Computed values

Formula  Symmetry  Theory  Formation enthalpy [eV atom⁻¹]
Cs2Fe2HfO3(PO4)2  R3  HSE06  -2.4
Hg3SeS2  Cc  HSEsol  -0.3
Y2CuHfO6  Ibca  r²SCAN  -3.1
CdSnAs  P6_3mc, #186  r2SCAN+rVV10  -0.1
NdTh2Sb3Te  Cc, #9  r2SCAN+rVV10  -1.3
InAl4As5  I-4, #82  r2SCAN+rVV10  -0.6
Ba3Mn4Hg2As4  I4/mmm, #139  r²SCAN  -0.9
Tb3V  P4/mmm, #123  r²SCAN  0.2